DFT results

compound & space group & method & result \\
\hline
ScHf3Si4 & Pm & r²SCAN & interband part of Im ε(ω) at a photon energy of 3 eV 15; interband part of Im ε(ω) at a photon energy of 5 eV 12 \\
Ni4AgIn & #216 & r²SCAN & interband part of Im ε(ω) at a photon energy of 0.5 eV 79; interband part of Im ε(ω) at a photon energy of 0.75 eV 43; interband part of Im ε(ω) at a photon energy of 1 eV 28; interband part of Im ε(ω) at a photon energy of 1.25 eV 28; interband part of Im ε(ω) at a photon energy of 1.5 eV 22; interband part of Im ε(ω) at a photon energy of 2 eV 16 \\
Ba2Au3Sn & Imm2 & r²SCAN & interband part of Im ε(ω) at a photon energy of 3 eV 6.7; interband part of Im ε(ω) at a photon energy of 5 eV 6.6 \\
TaNbCu2Al2 & #38 & r²SCAN & interband part of Im ε(ω) at a photon energy of 3 eV 12; interband part of Im ε(ω) at a photon energy of 5 eV 9.3 \\